DFT results

With GGA-PBEsol, we obtain for a neutral vacancy on the Co sublattice in GdCo₂Ge₂ (No. 139) (30-atom cell) a mean outward shift of the defect site's first shell of neighbours of -0.239 Å and a largest shift of a host atom of 0.244 Å.
Calculations on a neutral vacancy on the Si sublattice (site 2 of 2) in BaSr₂Mn₂Si₄O₁₄ (No. 5) (46-atom cell, from the pure elements) with N12 (remark: doubtful: it includes the strain energy of another functional's geometry) yield a formation energy of 9.65 eV.
With HSE, we obtain for the MgAg₈Sn₂(100) surface (No. 12) (14.6 Å film) a density of states within about 0.2 eV of the Fermi level of 0.244 states/eV per atom.
With r²SCAN, we obtain for Pb substituting for Ag in SrAgCrSe3 (P21/m) (1 in 4) a net spin moment of the cell of 13 μB and a largest spin moment on one atom of 3.548 μB.
With HISS, we obtain for the Nb₂TiMoC₄(100) surface (No. 119) (6.6 Å film) (remark: doubtful: it includes the strain energy of another functional's geometry) a surface energy of 1.64 J/m2.
Calculations on Pd₄Ga₃Ge (No. 146) with r2SCAN+SOC yield a density of states within about 0.4 eV of the Fermi level of 0.227 states/eV per atom.
Calculations on the (010) surface of Ag2CdSiSSe3 (Cm) (4.1 Å film) with HISS yield an ionization potential of 6.33 eV.
With r2SCAN+rVV10, we obtain for As substituting for Ge (5-fold site) in Y2CoNi4Ge3 (P-4m2) (1 in 9) a density of states within about 0.4 eV of the Fermi level of 0.624 states/eV per atom, a spin polarisation near the Fermi level of -16.48 % and a largest spin moment on one atom of 1.988 μB.